Computed values

* tetragonal CuHg2InS4 (space group I-4): r2SCAN+rVV10 density 6.34 g/cm³, energy above competing phases 14 meV/atom, cohesive energy 3.00 eV/atom
* orthorhombic Hf3FeN (space group Cmcm): r2SCAN meta-GGA formation energy -0.9 eV per atom
* orthorhombic ZrNiSi (space group Pnma): r2SCAN meta-GGA formation energy -0.9 eV per atom
* monoclinic NaCdGe (space group P2_1/c): r2SCAN meta-GGA magnetic moment 0.0 μB per atom
* orthorhombic Hf2AgN (010) (space group Cmcm): the study of adsorption in HSE06 (starting from r2SCAN's structures) adsorption energy of O by HSE06 -2.07 eV, adsorption energy of S by HSE06 -2.90 eV, adsorption energy of O less that of S by HSE06 0.83 eV
* tetragonal BaAgSeF (102) (space group P4/nmm): r2SCAN meta-GGA surface energy 0.5 J/m²
* NaTbO2 (space group I41/amd), (100) surface: HSE06, as a correction to r2SCAN+rVV10 (remark: 4f levels left out) ionisation energy by HSE06 5.46 eV, electron affinity by HSE06 -0.18 eV
* orthorhombic TbFe6Ga6 (010) (space group Immm): r2SCAN meta-GGA adsorption energy of whole H2O in r2SCAN -0.98 eV
* Cd3ZnTe4 (space group I-42m), (103) surface: r2SCAN+rVV10 surface energy 0.5 J/m²
* cubic ordered Hg0.75Zn0.25S (space group P-43m): r2SCAN+rVV10 density 6.92 g/cm³, energy above competing phases 42 meV/atom, cohesive energy 2.41 eV/atom
* cubic Ho3Tl (100) (space group Pm-3m): r2SCAN meta-GGA surface energy 1.0 J/m²
* tetragonal BaSnP (110) (space group P4/nmm): r2SCAN meta-GGA surface energy 0.3 J/m²